Calculated properties

At the DFT-r2SCAN level, Sr2PtCuAs2 in P-6m2 shows a lowest principal value of ρ_e-ph at 300 K from the r2SCAN functional of 25.92 μΩ·cm, a ratio of the largest to the smallest principal resistivity calculated with r2SCAN of 73.36, a phonon-limited resistivity at 77 K from the Ziman formula (r2SCAN) of 8.03 μΩ·cm, a phonon-limited temperature coefficient of resistivity α (r2SCAN, 300 K) of 0.35 % per K, a Drude mean free time of electrons at 300 K from the r2SCAN functional of 9.7 fs and a plasma energy ħω_p (r2SCAN) of 3.61 eV.